Computed values

Q: What does r2SCAN+rVV10 give for amorphous Zn79Al21 oxide (remark: a learned potential made the glass)?
A: The density is 4.917 g/cm³, the Young's modulus is 97.5 GPa, the mean coordination of the cations is 4.13, the mean bond length is 1.938 Å and the formation energy is -1.95 eV/atom.

Q: What does DFT-r2SCAN give for amorphous Zr63Si29Hf8 oxide (remark: a learned potential made the glass)?
A: The static dielectric constant is 15.7.

Q: What does DFT-r2SCAN give for glassy Si35.7Ba2.9Al2.5O20.6N38.3 (remark: a learned potential made the glass)?
A: The static dielectric constant is 8.28.

Q: What does r2SCAN+rVV10 give for amorphous Si59B41 at 2.428 g/cm³ (remark: a learned potential made the glass)?
A: The Young's modulus is 148 GPa, the mean coordination is 4.71, the mean bond length is 2.093 Å, the formation energy is 0.298 eV/atom and the pressure is -1.1 GPa.

Q: What does DFT-r2SCAN give for glassy GeAsSbSe (atomic ratio Ge:As:Sb:Se = 21:28:21:30) (remark: a learned potential made the glass)?
A: The static dielectric constant is 20.6.

Q: What does DFT-r2SCAN give for non-crystalline As0.17Te0.19Se0.59S0.05 (remark: a learned potential made the glass)?
A: The static dielectric constant is 15.5.

Q: What does r2SCAN+rVV10 give for glassy SbTeSe (atomic ratio Sb:Te:Se = 39:24:37) (remark: a learned potential made the glass)?
A: The density is 5.482 g/cm³, the Young's modulus is 20.7 GPa, the mean bond length is 2.739 Å and the formation energy is -0.118 eV/atom.

Task: estimate the a learned potential result for glassy Si23.3Al12O64.7.
Answer: density 2.360 g/cm³, number density 70.58 atoms/nm³ and mean coordination of the cations 4.066

Q: What does r2SCAN with HSE06's shift give for glassy GeSbSe (atomic ratio Ge:Sb:Se = 31:33:36) (remark: a learned potential made the glass)?
A: The refractive index at 1550 nm is 4.538.

Task: estimate the DFT-r2SCAN result for glassy Si26.1Al6.4Mg5.6B4.7O22.3N34.9 (remark: a learned potential made the glass).
Answer: static dielectric constant 7.31

Q: What does DFT-r2SCAN give for glassy Ge22.8Ba15.8O61.4 (remark: a learned potential made the glass)?
A: The static dielectric constant is 11.1.

Q: What does r2SCAN with HSE06's shift give for glassy GeTeS (atomic ratio Ge:Te:S = 40:6:54) (remark: a learned potential made the glass)?
A: The refractive index at 1550 nm is 2.572.

Q: What does r2SCAN with HSE06's shift give for glassy GeTeSe (atomic ratio Ge:Te:Se = 50:19:31) (remark: a learned potential made the glass; this method failed a lab check: Tauc gap, between like materials)?
A: The calculated Tauc gap is 0.619 eV.

Task: estimate the r2SCAN+rVV10 result for glassy Al21.4Hf8.5Ti7O63.1 (remark: a learned potential made the glass).
Answer: density 5.176 g/cm³, Young's modulus 154 GPa, mean coordination of the cations 5.34, mean bond length 1.928 Å and formation energy -3.35 eV/atom

Task: estimate the r2SCAN with HSE06's shift result for glassy GeSbSe (atomic ratio Ge:Sb:Se = 17:11:72) (remark: a learned potential made the glass; this method failed a lab check: Tauc gap, between like materials).
Answer: calculated Tauc gap 1.60 eV

Task: estimate the DFT-r2SCAN result for glassy SbSeS (atomic ratio Sb:Se:S = 24:50:26) (remark: a learned potential made the glass).
Answer: static dielectric constant 18.1